Calculated properties

β-Si3N4, Mg incorporated on the Si sublattice, q = -1, point group Cs; DFT (r2SCAN); interatomic distance d_Mg–N from the defect Mg, averaged over 3 adjacent N atoms: 1.924 Å; net integrated spin magnetization: 1 μB